First-principles data

When CaYCu2Ga4 in No. 38 is calculated with HSE06, the theoretical VBM–CBM gap is 0.00 eV.
We ran HSE06 on the (010) surface of Sc3GeTe2 in C2/c (6.0 Å film) and found that its theoretical VBM–CBM gap is 0.00 eV.
We ran r²SCAN on ordered In0.5Ga2Al0.5AsN2 in No. 1 and found that its theoretical VBM–CBM gap is 1.24 eV.
When a (11-20)-oriented surface of Pb2CdSeTe2 in No. 156 (8.7 Å film) is calculated with WC, the theoretical VBM–CBM gap is 0.89 eV.
When a (1 1 0)-oriented surface of V2Pd3 in No. 63 (8.9 Å film) is calculated with rev-vdW-DF2, the theoretical VBM–CBM gap is 0.00 eV.
We ran DD-RSH-CAM on ordered Cs0.5K0.5AlTe2 in No. 5 and found that its theoretical VBM–CBM gap is 3.20 eV.
When CdGeN2 in Pna21 is calculated with GW (G0W0 from r2SCAN), the theoretical VBM–CBM gap is 2.16 eV.
When CaRhAsF in P4/nmm is calculated with HSE06, the theoretical VBM–CBM gap is 0.00 eV.
When the (100) surface of ZrTi3Ge2 in I4mm (3.7 Å film) is calculated with r2SCAN+SOC, the theoretical VBM–CBM gap is 0.00 eV.
When a (0 1 0)-oriented surface of CuAlSTe in No. 9 (11.9 Å film) is calculated with PBEsol, the theoretical VBM–CBM gap is 0.90 eV.
When ScGeSbTe4 in No. 8 is calculated with sX-LDA, the theoretical VBM–CBM gap is 0.63 eV.
We ran HSE06 on the (010) surface of RhCu5Al6 in Cmmm (6.3 Å film) and found that its theoretical VBM–CBM gap is 0.00 eV.
When YPdCd in No. 189 is calculated with r²SCAN, the theoretical VBM–CBM gap is 0.00 eV.
We ran HSE06 on a (0 0 1)-oriented surface of TiGa in No. 141 (19.2 Å film) and found that its theoretical VBM–CBM gap is 0.00 eV.
We ran HISS on LaPdZn2Si in No. 44 and found that its theoretical VBM–CBM gap is 0.00 eV.
We ran r2SCAN+rVV10 on a (1 0 0)-oriented surface of CoAgAl2 in No. 119 (7.3 Å film) and found that its theoretical VBM–CBM gap is 0.00 eV.